{"formula": "Ti_5 on unpassivated Si(100) p(2×2) (buckled-dimer reconstruction)", "case": "lowest-lying isomer found, unreacted with the support", "xc": "r2SCAN+rVV10", "remark": "this method missed its lab check; an atom lies within the surface; the intact adatom is only metastable; a larger cell may hold a lower, longer shape; rests on an intact structure that is metastable against reacting with the surface; the flat form isn't level", "binding energy per atom against isolated adatoms (positive if bound) [eV]": -0.15}
{"formula": "6-atom magnesium nucleus on the clean TiN(100) surface", "case": "lowest-lying isomer found, unreacted with the support", "xc": "r2SCAN+rVV10", "remark": "this method missed its lab check; a larger cell may hold a lower, longer shape", "binding energy per atom against isolated adatoms (positive if bound) [eV]": 0.65, "energy to detach one atom as an isolated adatom [eV]": 0.76, "energy per atom relative to the bulk metal [eV]": 0.34, "binding energy per atom against free atoms (positive if bound) [eV]": 1.48, "energy to split into adsorbed clusters of 4 and 2 atoms [eV]": 0.80, "energy to split into adsorbed clusters of 3 and 3 atoms [eV]": 1.14}
{"formula": "a 2-atom Rh cluster on hydroxylated monoclinic HfO2(-111), with 2.3 terminal OH and 2.3 bridging OH per nm²", "case": "lowest form found, unreacted with the surface", "xc": "PBEsol", "remark": "the same calculation in r2SCAN+rVV10 missed its lab check; may include a change of the surface itself; rests on an intact structure that is metastable against reacting with the surface", "binding energy per atom against isolated adatoms (positive if bound) [eV]": 0.26, "energy to detach one atom as an isolated adatom [eV]": 0.51}
{"formula": "Mg4 cluster on Al(111)", "case": "lowest-lying isomer found, unreacted with the support", "xc": "r2SCAN+rVV10", "remark": "this method missed its lab check", "binding energy per atom against isolated adatoms (positive if bound) [eV]": 0.30, "energy per atom relative to the bulk metal [eV]": 0.28, "binding energy per atom against free atoms (positive if bound) [eV]": 1.53, "energy to split into adsorbed clusters of 2 and 2 atoms [eV]": 0.66}
{"formula": "Sb_6 on unpassivated Ge(100) p(2×2) (buckled-dimer reconstruction)", "case": "lowest-lying isomer found, unreacted with the support", "xc": "rev-vdW-DF2", "remark": "the same calculation in r2SCAN+rVV10 missed its lab check; may include a change of the surface itself; the intact adatom is only metastable", "binding energy per atom against isolated adatoms (positive if bound) [eV]": 0.43, "energy to detach one atom as an isolated adatom [eV]": 1.05}
{"formula": "cluster of 5 Zn atoms on a MoTe2 monolayer", "case": "lowest-lying isomer found, unreacted with the support", "xc": "PBEsol", "remark": "the same calculation in r2SCAN+rVV10 missed its lab check", "binding energy per atom against isolated adatoms (positive if bound) [eV]": 0.36, "energy to detach one atom as an isolated adatom [eV]": 0.55, "energy per atom relative to the bulk metal [eV]": 1.02, "binding energy per atom against free atoms (positive if bound) [eV]": 0.56, "energy to split into adsorbed clusters of 3 and 2 atoms [eV]": 0.65}
{"formula": "Fe_n cluster (n = 4) on silylated α-cristobalite SiO2(101) (OSiMe3 coverage 2.4 nm⁻², OH coverage 2.4 nm⁻²)", "case": "lowest-lying isomer found, unreacted with the support", "xc": "PBEsol", "remark": "the same calculation in r2SCAN+rVV10 missed its lab check; may include a change of the surface itself; an atom lies within the surface; rests on an intact structure that is metastable against reacting with the surface", "binding energy per atom against isolated adatoms (positive if bound) [eV]": 2.36, "energy to detach one atom as an isolated adatom [eV]": 3.81, "energy per atom relative to the bulk metal [eV]": 2.64, "binding energy per atom against free atoms (positive if bound) [eV]": 3.02, "energy to split into adsorbed clusters of 2 and 2 atoms [eV]": 4.17}